compound & space group & functional & remark & result \\
\hline
InAgRh$_2$ & P4/mmm & hybrid DFT (HSE06) & - & lowest zone-center optical phonon frequency (negative if imaginary) 137.4 cm⁻¹ \\
MgV2Br6 & C2/m & HSE06+D3(BJ) & not the ground state & mean atomic volume 24.8 Å³ per atom \\